Simulation summary

crystal & system & functional & remark & isotropic hyperfine coupling A$_{iso}$ of the ⁷³Ge nucleus [MHz] & anisotropic ⁷³Ge hyperfine coupling constant b (A∥ = a + 2b) [MHz] \\
\hline
Ge & interstitial H, at the measured lattice, charge 0, spin 1/2, about D3d symmetry, nucleus: Ge with 4 Ge at 2.43 to 2.45 Å, 5.92 Å from the atom with the most spin, mean of 6 alike & PBEsol on HSE06 geometries & this charge is never the stable one; probably depends on the cell's size; the isotropic part lacks core polarization & -13.5 & -0.13 \\